* V7Fe9Sb8 [F-43m], (331) surface: DFT (r2SCAN) surface energy per unit area 1.48 J m⁻²